diamond cubic Si, sulfur-vacancy complex (v_Si–S_Si), charge -1, spin 1/2, about Cs symmetry, nucleus: Si with 4 Si at 2.36 to 2.40 Å, 4.14 Å from the atom with the most spin, mean of 2 alike by r2SCAN on HSE06 geometries (remark: sensitive to the k-mesh; rough, as it's sensitive to the k-mesh; the isotropic part lacks core polarization) => ²⁹Si isotropic hyperfine coupling constant -31.9 MHz, ²⁹Si anisotropic hyperfine parameter b (with A∥ = a + 2b) -3.82 MHz